| crystal | symmetry | theory | remark | result |
|---|---|---|---|---|
| CaY2GaO | P4/mmm | r2SCAN | - | worst-axis resistivity scaling figure of merit ρ0 × λ 37.1 ×10⁻¹⁶ Ω m² |
| EuNiH3 | Pm-3m | r2SCAN | - | L* (CIELAB colour) 59; CIELAB red-green coordinate a* -3; b* -4; CIE 1976 a,b chroma 6 |
| CaYGa2Al2 | P-3m1 | r2SCAN | - | bare conduction-electron plasma energy Ep 3.54 eV; smallest eigenvalue of the unscreened plasma frequency tensor 2.48 eV; first (lowest) plasmon energy 13.29 eV; solar absorptance of an opaque sample 50 %; luminous transmittance T_lum for a 10 nm thin film 33 %; hyperbolic spectral bandwidth Δ(ħω) 0.00 eV |
| CdGa2Te2Se2 | C2 | r2SCAN+rVV10 | - | electron effective mass me* at 9° from a 0.16 mₑ; electron effective mass at 9° from the normal to the ab plane 0.20 mₑ; electron m* (∥ b) 0.25 mₑ |
| SrCa2Br6 | C2/m | r2SCAN+rVV10 | - | avg. Bader vol. (Sr) 19.3 Å^3; avg. Bader vol. (Ca) 13.9 Å^3; avg. Bader vol. (Br) 41.8 Å^3 |
| Pd3Al2 | I4/mmm | r2SCAN | - | L* (CIELAB colour) 83; CIELAB red-green coordinate a* 2; b* 22; CIE 1976 a,b chroma 22 |
| BaCu2SnSe3S | P1 | r2SCAN+rVV10 | - | VB1–VB2 splitting 0.11 eV |
| Mg6Ni16Ge7 | Fm-3m | r2SCAN | - | avg. Bader vol. (Mg) 6.1 Å^3; avg. Bader vol. (Ni) 14.3 Å^3; avg. Bader vol. (Ge) 15.5 Å^3 |
| Ag2Sn2Bi | P4/mbm | r2SCAN | - | imaginary part of the interband dielectric function at 3 eV 11; imaginary part of the interband dielectric function at 5 eV 3.2 |
| Y3Ir2Ga | P4/mmm | r2SCAN | - | incompressibility 106 GPa |
| BaPt6Ga4 | P-6m2 | r2SCAN | - | worst-axis resistivity scaling figure of merit ρ0 × λ 17.4 ×10⁻¹⁶ Ω m² |
| Am2O2At | C2/m | r2SCAN | - | Js 1.30 T; degree of spin polarisation at the Fermi energy 100 % |
| Cs2SrPuO4 | P2/m | r2SCAN+U | - | avg. Bader vol. (Cs) 30.6 Å^3; avg. Bader vol. (Sr) 17.3 Å^3; avg. Bader vol. (Pu) 17.1 Å^3; avg. Bader vol. (O) 16.2 Å^3 |
| RhPtIn2 | P4/mmm | r2SCAN | - | absorption cross section per unit volume of a small sphere in water from 400 to 700 nm 17 μm²/μm³; absorption cross section per unit volume of a small sphere in water from 700 to 1350 nm 8.4 μm²/μm³ |
| CsFeUSe3 | Cmcm | r2SCAN+rVV10 | - | E_form -1.28 eV atom⁻¹ |
| Ag5Au4Al2 | P2/m | r2SCAN | - | avg. Bader vol. (Ag) 17.7 Å^3; avg. Bader vol. (Au) 22.2 Å^3; avg. Bader vol. (Al) 6.5 Å^3 |
| Y5RhTe4 | I4/mmm | r2SCAN+rVV10 | - | Rh-site Vzz 30.9 ×10²¹ V/m²; rhodium electric field gradient (EFG) asymmetry parameter 0.00 |
| Ca2Pd4As3P | P-4m2 | r2SCAN | - | hyperbolic spectral bandwidth Δ(ħω) 0.00 eV; average imaginary part of the interband relative permittivity (800–2500 nm) 39 |
| Ca2Pd3 | Immm | r2SCAN | - | single-crystal elastic constant C11 149 GPa; single-crystal elastic constant C12 86.4 GPa; single-crystal elastic constant C13 34.3 GPa; single-crystal elastic constant C22 141 GPa; single-crystal elastic constant C23 45.9 GPa; single-crystal elastic constant C33 113 GPa |
| LaRuZn | P21/c | r2SCAN | - | nearest-neighbour spacing d(Ru–Ru) 2.58 Å; distance between the nearest ruthenium and zinc atoms 2.58 Å; distance between the nearest lanthanum and ruthenium atoms 2.63 Å |
| BaSrCuSi3 | Fmmm | r2SCAN | metallic, and in good metals electrons carry most of the heat | K/G 1.30; P-wave velocity VP 5.44 km s⁻¹; shear wave velocity 3.35 km s⁻¹; average elastic wave velocity vm 3.70 km s⁻¹; T_Debye 382 K; minimum phonon thermal conductivity 0.81 W m⁻¹ K⁻¹ |
| Tl3PaPu3S8 | R-3m | r2SCAN+rVV10 | - | spacing between the uppermost valence band and the next one of like spin 0.55 eV |
| Ba3PuO6 | P21/c | r2SCAN+U | - | largest magnetic moment from the spin density integrated over an atomic sphere 2.14 μ_B; energy change from the most favourable altermagnetic order to the most favourable competing order -1.4 meV per magnetic atom |
| Y2In3UTe6 | C2/m | r2SCAN+rVV10 | - | calculated smallest valence-to-conduction band separation at the same k-point 0.24 eV; calculated band gap with SOC 0.15 eV |